First-principles data

compound  case  method  harmonic wavenumber (64-site cell, one k-point) [cm-1]
diamond cubic elemental silicon  carbon–hydrogen complex (C_i–H_i), charge -1, C1 symmetry, local vibrational mode: the 2nd highest of 6, a bend or wag of H across its bond to C  HSE06 at r2SCAN's lattice  1089